DFT results

crystal & symmetry & functional & mean atomic volume [Å^3/atom] \\
\hline
HfSi6C7 & R3m & GFN1-xTB (tight binding) & 12 \\